Calculated properties

Ga₅N₂Sb₃ (Cm) was studied in HSE06, where its calculated energy band gap equals 0.00 eV.

zircon-type ytterbium arsenate was studied in r2SCAN0 (remark: 4f levels left out), where its calculated energy band gap equals 7.16 eV.